Computed values

formula  space group  case  method  remark  result
rhombohedral perovskite lanthanum aluminate  -  Au_Al center  DD-RSH-CAM  this charge state isn't settled  nearest-neighbor Au-O distance (charge state -1) 2.09 angstrom; Δr(Au) from the lattice site, q = -1 0.04 angstrom; nearest-neighbor Au-O distance (charge state -2) 1.97 angstrom; Δr(Au) from the lattice site, q = -2 0.84 angstrom
ZrO2  Pca21  interstitial Au  r2SCAN  the guest may have taken a host atom's site; this charge state isn't settled  nearest-neighbor Au-O distance (charge state -2) 2.47 angstrom